First-principles data

C18H8S6 (P21/c) / r²SCAN+rVV10 / electron effective mass me* along the a direction: 2.7 m₀ / electron mass parallel to the b-axis: 3.2 m₀ / effective electron mass along c*: 41 m₀
AmCoCsS3 (Cmcm) / r²SCAN+rVV10 / unsigned quadrupole coupling constant (QCC) of Co: 32.1 MHz / Co NQR frequency ν_NQR (highest line): 6.31 MHz
Au6CrZn (P4/mmm) / r2SCAN / DOS at the Fermi level (SOC included): 0.36 per eV per atom
CrCu2Pt8 (C2/m) / r2SCAN / max. atomic-sphere spin moment ms: 3.03 Bohr magnetons
Ag8SSe2 (Cm) / r2SCAN / V/N: 19.6 Å³ per atom
SrCu2GeS4 (P3221) / HSE06 / calculated lowest direct bandgap: 2.45 eV / calculated band gap in the presence of spin-orbit coupling: 2.37 eV [experimental value: SrCu2GeS4 (trigonal): band gap 2.8 eV]
Cs2Rb3InBr6 (C2/m) / r²SCAN+rVV10 / formation energy: -1.76 eV per atom
BiAtCl2 (C2/m) / r²SCAN+rVV10 / electron effective mass m*: 0.55 m₀
Sr6CrRu2O12 (C2/m) / r²SCAN+U / calculated band gap in the semiconducting spin channel: 1.63 eV
FeNiRh (I4mm) / r2SCAN / Fe 3d PDOS at EF (states/eV/Fe atom): 0.44 / Ni 3d PDOS at EF (states/eV/Ni atom): 1.57 / Rh 4d PDOS at EF (states/eV/Rh atom): 0.71
Rb3S8Sc3Ti (R-3m) / r²SCAN+rVV10 / V/N: 24.6 Å³ per atom
AgCl2 (C2/m) / r²SCAN+rVV10 / valence-band hole effective mass at an angle of 2° to c: 1.2 m₀ / effective mass of holes in the b direction: 1.8 m₀ / hole effective mass at 2° from the normal to the bc plane: 20 m₀
C2H11N9O8 (Cc) / HSE06 / calculated lowest direct bandgap: 4.71 eV / calculated band gap in the presence of spin-orbit coupling: 4.68 eV
Y4NpP5 (Immm) / r2SCAN / formation energy: -1.81 eV per atom
Ba2F18Ni7 (P-1) / r²SCAN+U / net magnetic moment μ: 0.07 μB per atom
Ag3BrCl3 (P21/m) / r²SCAN+rVV10 / optical dielectric constant (real part, 633 nm): 0.82 / imaginary permittivity ε″ at 633 nm: 0.48